{"compound": "monoclinic C7H4Br2Se", "space_group": "P21/m", "method": "DFT-LDA", "remark": "doubtful: it includes the strain energy of another functional's geometry", "formation enthalpy [eV per atom]": 0.15}
{"compound": "orthorhombic TaPt", "space_group": "Pmma", "method": "BEEF-vdW", "remark": "without LO-TO splitting", "highest Γ-point phonon frequency [cm⁻¹]": 170}
{"compound": "tetragonal YTa4Mn5", "space_group": "P4/mmm", "method": "PET-OMat-S (machine-learned potential)", "compression modulus [GPa]": 168}
{"compound": "Ta3Ru3Ga2", "space_group": "R3m", "method": "PET-MAD-S 1.6 (machine-learned potential)", "compression modulus [GPa]": 204}